First-principles data

r2SCAN meta-GGA gives an O atom (neighbours Ga at 1.86 Å (which has 3 O), In at 2.21 Å (6 O), In at 2.21 Å (6 O), In at 2.40 Å (6 O); 3.1 Å from the defect) at an O vacancy (charge +1; the missing O was bonded to 1 In and 2 Ga; nearest metals Ga at 1.7 Å, In at 1.9 Å, Ga at 2.5 Å, Ga at 3.3 Å and In at 3.4 Å) in amorphous indium gallium oxide with an atomic In:Ga ratio of 1:1 (remark: a learned potential made the glass; this form is never the stable one in HSE06) a net s spin on the atom (in its PAW sphere) of 0.003 electrons and a net p spin on the atom (in its PAW sphere) of 0.035 electrons.
r²SCAN+rVV10//rev-vdW-DF2 gives AlH3 adsorbed on Ru(0001) (remark: the same calculation in rev-vdW-DF2 missed its lab check on binding energies) a harmonic free energy of adsorption at 10 Pa (200 °C) of -2.96 eV, a harmonic free energy of adsorption at 10 Pa (300 °C) of -2.72 eV and a harmonic free energy of adsorption at 10 Pa (400 °C) of -2.48 eV.
a collision-limit estimate on CCSD(T)//PBE0-D3(BJ) gives the gas-phase reaction Ti(CH2SiMe3)Cl3 → TiCl3 + CH2SiMe3 (remark: not checked against measurements) a log10 of an upper bound on the high-pressure rate constant in s⁻¹ (200 °C) of -7.1, a log10 of an upper bound on the high-pressure rate constant in s⁻¹ (300 °C) of -2.4 and a log10 of an upper bound on the high-pressure rate constant in s⁻¹ (400 °C) of 0.9.
transition-state theory on ωB97M-V//r²SCAN+rVV10 predicts that the reaction [CH3O3S]* + Ru(tmm)(CO)3 → [CH3O3S]Ru(tmm)(CO)2* + CO (Ru(tmm)(CO)3 = tricarbonyl(trimethylenemethane)ruthenium) at a full inhibitor layer of methanesulfonic acid (bound by MeSO3H + NH2* → CH3SO3* + NH3; 3.4 per nm²) on amorphous Si3N4 with 4.3×10¹⁴ cm⁻² NH2 and 4.3×10¹⁴ cm⁻² NH (cell footprint 1.16 nm², gas pressure set to 10 Pa) (remark: not checked against measurements; an unconfirmed saddle; its edge-sharing tetrahedra may be unusually reactive; one patch of a glass that a learned potential made; the slab has a lower form; with estimated vibrations) has a log10 of the net rate per site in s⁻¹, ignoring competing reactions (150 °C) of -14.1, a log10 of the net rate per site in s⁻¹, ignoring competing reactions (250 °C) of -11.4 and a log10 of the net rate per site in s⁻¹, ignoring competing reactions (350 °C) of -9.6.
PBEsol ΔSCF on r²SCAN geometries predicts that Na in an interstitial position paired with a Zn substitutional in diamond cubic Si (charge -1, atom: Zn with 4 Si at 2.28 to 2.45 Å and 1 Na at 2.46 Å, part of the defect) (remark: such values missed their lab check, which had only other elements; one k-point can split like atoms by about 0.3 eV) has a core-level Zn 2p binding-energy shift (relative to Zn on Si's site at charge -2) of 0.45 eV.
HSE06 hybrid DFT predicts that a vacant Al site paired with O at the N position in 2H-AlN (charge +1, spin 3/2, about Cs symmetry, nucleus: N with 3 Al at 1.88 to 1.90 Å, with the most spin, mean of 3 alike) (remark: a state with opposed spins is lower; the ground state is unsure) has a net p spin on the atom (in its PAW sphere) of 0.525 electrons.
r²SCAN+rVV10 gives the etch step (*O)2Si(OH)2 + H3PO4(g) → (*O)Si(OH)2(OPO(OH)2) + *OH (H3PO4 breaking the Si-O back bond; once the site has reacted with 1 H2O) on hydroxylated (101) surface of α-cristobalite SiO2 with 4.9 single silanol groups nm⁻² (1.63 nm² supercell) (remark: not checked against measurements) an adsorption energy before reaction (negative if bound) of -1.53 eV, a reaction energy (from the separated reactants to the product) of -0.85 eV and a reaction energy (from the separated reactants to the product, at the best site found) of -1.24 eV.
ωB97M-V//ωB97X-D3(BJ) predicts that the dissociation of gaseous GeH3(SiH3)⁻ into GeH3 and SiH3⁻ (remark: not checked against measurements; the ion is at best metastable) has a dissociation energy at 0 K of 1.23 eV.
r2SCAN meta-GGA predicts that K interstitial in a-SiOCN with 11% H (defect charge +1, ensemble average over cells) (remark: the glass is a bond-switching model) has a Bader charge of K (at the start of migration) of 0.91 e, a net spin moment (at the start of migration) of 0 μB, a distance from K to its nearest atom (at the start of migration) of 2.68 Å and a strain energy of the glass (at the start of migration) of 0.24 eV.
DFT-LDA gives monoclinic (P21/c) Hf0.5Zr0.5O2 with Sn on 6.25% of the cation sites and uncompensated vacancies on 1.56% of the O sites (stress-free, one quasi-random Hf15Zr15Sn2O63 cell) (remark: not checked against measurements) an energy relative to the polar Pca21 phase of -29.9 meV per formula unit.
r2SCAN meta-GGA gives C on O's site next to Cl on O's site in monoclinic ZrO2 in P21/c (charge +3, at a 3-fold site of O, C1 symmetry, local vibrational mode: the only one, mainly a stretch of O-C) a share of the mode's kinetic energy (on the defect's C) of 0.65, a share of the mode's kinetic energy (on an O 1.44 Å from the defect's C) of 0.27 and a share of the mode's kinetic energy (on an O 1.52 Å from the defect's C) of 0.04.
r2SCAN meta-GGA predicts that N at the Rh(111)/N-terminated TiN(111) coincidence interface (interfacial solute density of one atom per 1.00 nm², 16:13 surface cells in coincidence at 13.9°, TiN side strained by -0.4% and -0.4%) (remark: not checked against measurements; an idealized interface, with no sites tried inside the TiN; the host has moments that may be an artifact) has a free-surface segregation energy from an interstitial site in bulk Rh (negative if bound) (solute on the TiN fracture surface) of -0.99 eV.
TASK gives an O vacancy near the interface of Al2O3 on 4H-SiC(0001) (3.1 Å into the amorphous Al2O3 from interface 2, the C face, (000-1), of 4H-SiC against Al2O3, at a site bonded to 3 Al) (remark: one site in one model; shallow levels aren't counted; a nearby site is lower; a lower state of another sort isn't counted; a lower structure may be missing) a stable charge with the Fermi level at the VBM of 4H-SiC of 2 e and a stable charge with the Fermi level at the CBM of 4H-SiC of 0.00 e.
LDA on r²SCAN geometries gives the (111) CSF in Ni3Ga in Pm-3m, cubic (shift vector 1/6[11-2], laterally offset from the ideal fault structure) (remark: the same calculation in r2SCAN missed its lab check) a fault energy of 133 mJ/m².
DD-RSH-CAM predicts that Zr on Ge's site in alpha-GeSe in Pnma (remark: a less sure level) has a zero phonon line (electron capture at charge +2) of 0.71 eV, a relaxation energy (electron capture at charge +2) of 0.43 eV, a mean phonon energy (electron capture at charge +2) of 8 meV, a lower bound on the Huang Rhys factor (electron capture at charge +2) of 52.6 and a classical barrier to nonradiative capture (electron capture at charge +2) of 0.05 eV.
optB88-vdW//rev-vdW-DF2 gives the reaction AlF* → Al* + F* on Al-terminated Al3Ta(110) (remark: this method puts whole depositions too far uphill) a reaction energy (each species adsorbed separately) of -0.23 eV.